- CsTlPdS2 (Cm): PBEsol+DMFT long-time d-shell moment in the paramagnet (maximum over sites) 0.000 μB, maximum short-time (τ = 0) d-shell moment 0.821 μB
- lithium niobite (LiNbO₂), under biaxial strain of +0.8% in the (112̄0) plane: PBEsol+DMFT long-time d-shell moment in the paramagnet (maximum over sites) 0.033 μB, maximum short-time (τ = 0) d-shell moment 1.512 μB
- Pd4Ni (I4/mmm): PBEsol+DMFT long-time d-shell moment in the paramagnet (maximum over sites) 0.668 μB, maximum short-time (τ = 0) d-shell moment 1.073 μB, ratio of the quasiparticle effective mass to the band mass 1.620
- Ti₂MnFePt₄ (Cmmm): PBEsol+DMFT long-time d-shell moment in the paramagnet (maximum over sites) 3.533 μB, maximum short-time (τ = 0) d-shell moment 3.694 μB